Computed values

[r2SCAN+rVV10] bare molybdenum(110), tricarbonyl(trimethylenemethane)ruthenium adsorbed on a full inhibitor layer of butanal (bound by butanal → C4H7O* + ½ H2; 5.9 per nm²), less one molecule per cell,, surface cell area 1.54 nm² (remark: not checked against measurements): molecular adsorption energy, E(surface + molecule) − E(surface) − E(molecule) = -0.38 eV
[LC-ωPBE-D3(BJ)/SMD//B3LYP-D4] oxidation of the Si–H bond in the silicon cluster model SiH(SiH3)2–H by aqueous H2O2, 3 additional explicit water molecules, 1 M etchant, stepwise oxidation (remark: this method missed its lab check; the change with temperature is unreliable): base-10 logarithm of the per-bond Eyring rate in s⁻¹ at 80 °C and an etchant concentration of 1 mol L⁻¹ = -13.0
[PBE0-D3(BJ)//ωB97X-D3(BJ)] gas-phase dissociative ionization e⁻ + Mo(cod) → Mo + cod⁺ + 2 e⁻, cod: 1,5-cyclooctadiene (remark: not checked against measurements): thermodynamic threshold (T = 0 K) = 10.11 eV
[r2SCAN+rVV10] Pca2₁ Hf0.5Zr0.5O2 with 6.25% Sc on cation sites, compensated by vacancies on 1.56% of O sites, single-domain (001) epitaxial film at -3% in-plane biaxial strain, single Hf15Zr15Sc2O63 SQS, 1 ∥ long axis, 3 ∥ polarization defined relative to the fluorite phase (remark: not checked against measurements): e31 = -0.30 C m⁻², e32 = -1.79 C m⁻², e15 = 0.07 C m⁻², e24 = 0.89 C m⁻²
[r2SCAN with HSE06 band edges] lead zirconate titanate 50/50 [R3m, #160], Ta_i, best-case growth conditions for incorporation, μ_Ta = -5.25 eV with the elemental standard state as zero (remark: a lower state may be missing; the guest may have taken a host atom's site; not checked against measurements): charge-state +4 formation energy (EF at the VB maximum) = -4.63 eV, charge-state +3 formation energy (EF at the VB maximum) = -1.64 eV
[LC-ωPBE-D3(BJ)/SMD//B3LYP-D4] the aqueous cleavage of the Si-N bond of Si(CH3)(NH2)2-NHSiH3 (a cluster model of SiCN) by acid hydrolysis with H3O⁺, 3 further explicit waters, etchant at 1 mol/L, associative path (remark: this method missed its lab check): ΔG(isolated reactants → Si–N cleavage TS4) at 25 °C = -34.1 kJ mol⁻¹, Gibbs free energy change from the separated reactants to the product complex at 25 °C = -102.0 kJ mol⁻¹
[DFT-LDA] perovskite SrTiO3 with 3 Ba for Sr in 4 formula units, lowest arrangement found, (001) film clamped to the lattice of LaNiO3, space group P4mm, pseudocubic axes a ≤ b, single domain at 0 K and fixed strain (remark: the same calculation in r2SCAN+rVV10 missed its lab check; for one orientation of the dopants; the cell is polar, so this may be a frozen ferroelectric's response; r2SCAN+rVV10 missed a lab check of how strain shifts anatase's soft mode; omits the quantum motion that keeps real SrTiO3 non-polar): change in out-of-plane polarization from 0 to 1 MV/cm, for the softer sign of the field = 1.60 μC/cm², out-of-plane energy storage density at 1 MV/cm (softer polarity) = 0.78 J/cm³
[DFT-LDA] an antiparallel bilayer of HfS2 sliding from AbC AcB to AbC BaC stacking, at +2% biaxial strain, sites lettered from the bottom, anions in capitals (remark: not checked against measurements): Frenkel-Kontorova shear soliton energy = 0.627 eV/nm, Frenkel-Kontorova tensile soliton energy = 0.952 eV/nm, width of a tensile stacking boundary according to the Frenkel-Kontorova model = 7.44 nm
[LAK on r2SCAN geometries] amorphous InGaZnO4 of low density (4.75 g/cm³), Zn atom (bonded to 4 O; 3.80 Å from the defect) at an O vacancy holding two H (charge 0; as two H on metals; the missing O was bonded to 2 In and 1 Ga; nearest metals Ga at 1.7 Å, In at 2.0 Å, In at 2.4 Å, Ga at 3.3 Å and Zn at 3.8 Å) (remark: such values missed their lab check; a learned potential made the glass): ⁶⁷Zn quadrupole coupling C_Q (eQV_zz/h) = -27.0 MHz
[ωB97X-D3(BJ)] gaseous RuHCl3⁻, doublet, anion of: trichlorohydridoruthenium (remark: a ground state's spin is unsure): minimum stockholder (Hirshfeld) spin population at an individual Cl atom = 0.06, maximum Hirshfeld spin population ρs(Cl) = 0.07
[r2SCAN meta-GGA] α-quartz silicon(IV) oxide, B_Si–Na_i pair, charge +1, C1 symmetry, atom: the defect's B, with 3 O as neighbours: single-atom spring constant k_max along the stiffest direction with all other atoms clamped = 56.3 eV/Å², on-site force constant along the intermediate principal axis (all other atoms fixed) = 44.7 eV/Å², self-force constant along the softest principal axis with the rest of the lattice frozen = 13.1 eV/Å²
[transition-state theory on r2SCAN+rVV10] a-SiCN:H with 39 at.% H (modeled as Si36N22C28H54), reaction Si-N + H2O → Si-OH + H-N of one molecule with one Si-N bond, one typical 1.77 Å Si–N bond, bonded neighbours: 1 N and 3 C for the target Si, 3 Si for the outgoing N, whose back-bonds lie at 113° and 119° to the bond (remark: not checked against measurements; the glass is a bond-switching model; may be several orders of magnitude too high; no tunnelling or back reaction): common logarithm of the rate constant in s⁻¹ at T = 25 °C, given a molecule neighboring the bond = -22.9, common logarithm of the rate per bond in s⁻¹ at sorption equilibrium with 1 bar of gas at 25 °C = -22.9
[r2SCAN-D4/SMD//B3LYP-D4] Ge–Si bond cleavage in GeH(SiH3)(OH)-SiH3 (a cluster model of SiGe) by F⁻ in aqueous solution, extra explicit H2O: 3, etchant: 1 mol/L, pathway: direct, no adduct (remark: this method missed its lab check): ΔG of the reactant complex vs. separated reactants (25 °C) = 19.7 kJ mol⁻¹, ΔG(INT) relative to isolated reactants (bond cleaved, new group on central atom, T = 25 °C) = 127.9 kJ mol⁻¹, Gibbs free energy of the second transition state (H transfer) relative to the separated reactants at 25 °C = 123.0 kJ mol⁻¹, Gibbs free energy change from the separated reactants to the product complex at 25 °C = 29.0 kJ mol⁻¹
[r2SCAN+rVV10] clean Si(001)-(2×1), neutral As atom on Si's site, 2.36 nm² supercell (remark: this method missed its lab check): segregation energy to the 6th atomic layer from the 9th (negative = energetically favored) = -0.12 eV
[r2SCAN meta-GGA] interstitial B at the Si-terminated CoSi2(111)–Ta-terminated WC-type TaN(0001) coincidence boundary, most favorable segregation site, 1 solute per 0.86 nm², supercell with 7:12 surface cells, rotation angle 10.9°, in-plane strains in TaN of -2.2% and -2.2% (remark: an idealized interface, with no sites tried inside the TaN): shortest B-Co distance from the solute = 2.05 Å, shortest B-Si distance from the solute = 2.10 Å, shortest B-Ta distance from the solute = 2.35 Å, Bader charge of the B solute = -1.06 e, atomic volume of the B solute (Voronoi) = 9.7 Å3
[r2SCAN+rVV10] one Y atom on free-standing monolayer 1H-MoS2 with a 21.8° tilt boundary of pentagons and heptagons, with S-S bonds, where it lands (remark: this method missed its lab check): absolute out-of-plane displacement from the sheet mid-plane = 2.55 Å